{"formula": "film of PbSe(100) [Fm-3m] on AlGaAs2(100) [P-4m2] [zincblende (110)]", "xc": "r2SCAN+rVV10 with HSE06 band edges", "valence band lineup (PbSe measured from AlGaAs2) [eV]": 0.233, "conduction band lineup (PbSe measured from AlGaAs2) [eV]": -1.21}